According to rev-vdW-DF2, the band of the antisymmetric Si-C stretch of CH3 bonded to Si (mixed with the rock of CH3 bonded to Si; skeletal bend at Si bonded to two C and two O; one mode per cell) at the reacting site after the step O-H* + SiMe3(OEt) → O-SiMe2(OEt)* + CH4 on alpha-cristobalite SiO2 (101) surface carrying 4.9 × 10¹⁴ single silanols/cm² (simulation cell of 1.6 nm²) (remark: the product may have lower forms) has an avg. bond length (stretching bonds) of 1.857 Å.